[HSE06 hybrid DFT] CaMg2LaAg4 (#166), neutral vacant calcium site (VCa), pure-element reservoirs, 32-atom supercell (remark: doubtful: it includes the strain energy of another functional's geometry): E_form = 1.05 eV
[r2SCAN meta-GGA] Sr2Pd3AuGa4 (P-4m2), neutral Au interstitial, 30-atom cell, from the pure elements: E_form = 0.79 eV